TASK gives V_O near the m-HfO2(001)/a-SiO2 interface (distance to interface 2 = 0.6 Å, in a-SiO2, nearest neighbors 1 × Hf, 1 × Si) (remark: one site in one model; a metastable level in HSE06; not converged with the cell's size; the same calculation in HSE06 missed its lab check) a defect level (+2/+1) measured from the valence band edge of monoclinic HfO2 of 3.73 eV.